Task: estimate the r2SCAN result for Pb2Sm2O7 (lead samarium oxide) in Fd-3m.
Answer: incompressibility 157 GPa

Q: What does r2SCAN give for Na3YBr6 (sodium yttrium bromide) in P2_1/c?
A: The optical permittivity ε_opt is 3.08.

Task: estimate the Boltzmann equation in PET-MAD, on a structure that the potential relaxed and DFT didn't result for LaScSe3 (lanthanum scandium selenide) in Pnma (temperature: 300).
Answer: wave-like tunneling fraction of κL at 300 K from the Boltzmann transport equation with a machine learning potential 9 %, four-phonon scattering fraction for heat-carrying phonons at 300 K (BTE, MLIP) 10 % and phonon mean-free-path at a normalised accumulated thermal conductivity of 0.5 at 300 K (Peierls–Boltzmann equation, ML interatomic potential) 19.7 nm

Task: estimate the PBEsol result for TaVO5 in Cmcm (temperature: 300).
Answer: c-axis lattice thermal conductivity at 300 K (BTE, PBEsol) 3.11 W m-1 K-1

Task: estimate the r2SCAN result for AlBC2 in R-3m.
Answer: net magnetization 0.00 μB/atom

Task: estimate the r2SCAN+rVV10 result for CsHgScSe3 (cesium mercury scandium selenide) in Cmcm.
Answer: ε(0) 24.4

Task: estimate the rev-vdW-DF2 result for Pt2Te3 in R-3m.
Answer: net magnetization 0.00 μB/atom

Task: estimate the r2SCAN+rVV10 result for BiCrS3 (bismuth chromium sulfide) in R3c.
Answer: atomic volume 20.8 Å^3/atom

Q: What does r2SCAN+rVV10 give for RbSCN in R3m?
A: The net magnetization is 0.00 μB/atom.

Q: What does r2SCAN give for Sr2TaReO6 (strontium tantalum rhenium oxide) in Fm-3m?
A: The ΔHf is -2.76 eV/atom.

Task: estimate the r2SCAN result for AgC2O2 in C2/m.
Answer: mass density 4.35 g/cm3, E_compound − E_competing phases 427 meV per atom and cohesive energy (E_coh) 5.15 eV/atom

Task: estimate the HSE06 result for Sn2Tc6Sb3As9 in C2.
Answer: computed E_gap 1.05 eV